DFT results

r2SCAN+U predicts that O9 V5 (P1) has a spin splitting between the valence band edges of 2.12 eV and a CBM offset between the two spin channels of 0.88 eV.
r2SCAN+rVV10 predicts that Cs2 Sn1 Te6 U2 (C2/m) has a spin splitting between the valence band edges of 0.34 eV and a CBM offset between the two spin channels of 1.43 eV.
r2SCAN+U gives KSrPuBr6 (P-31c) a spin splitting between the valence band edges of 1.10 eV and a CBM offset between the two spin channels of 1.71 eV.
r²SCAN gives B2 Ca1 Eu2 O6 (C2/m) a spin splitting between the valence band edges of 4.06 eV and a CBM offset between the two spin channels of 0.45 eV.